According to DFT (PBEsol), BeCdHgSe3 in P3m1 (remark: without LO-TO splitting) has a highest optical phonon frequency at Γ of 518 cm⁻¹. At the PET-OMat-S (machine-learned potential) level, Cu4Au in I4/m shows a polycrystalline shear modulus in the Voigt-Reuss-Hill approximation of 34.23 GPa, a modulus of elasticity (Hill average) of 94.93 GPa, a C11 of 178.7 GPa, a C12 of 109.7 GPa, a C13 of 130.3 GPa and a C33 of 159.2 GPa. According to DFT (r2SCAN), AlInNi2Pt2Ti2 in P-4m2 (remark: without LO-TO splitting) has a highest optical phonon frequency at Γ of 327 cm⁻¹. At the AK13 level, Ag2Ba2O3 in C2/m shows an electron effective mass m* of 0.87 m_e. According to Stillinger-Weber (force field), Zn2HgCd3Te5Se in Cm has a volume of 30.9 Å3/atom. According to DFT (r2SCAN), ordered Cs1.5Rb0.5Te in P-4m2 has a lattice constant a of 6.273 Å, a unit-cell edge length c of 8.868 Å, a mass density of 3.519 g/cm^3, a mean nearest-neighbour (NN) spacing of 3.830 Å, a minimum distance from Rb to its nearest neighbors of 3.809 Å and a longest Rb–X distance (X = first-shell neighbor) of 3.809 Å. At the r2SCAN+D3(BJ) level, ordered Zr1.5Ti1.5Te2 in Amm2 (uniaxial [100] strain of -1%) shows an E_strained − E_unstrained of 1.426 meV/atom and an axial stress under uniaxial loading (tensile positive) of -1.877 GPa. According to hybrid DFT (HSE06), AuMoZr2 in Fm-3m (remark: without LO-TO splitting) has a highest optical phonon frequency at Γ of 191 cm⁻¹.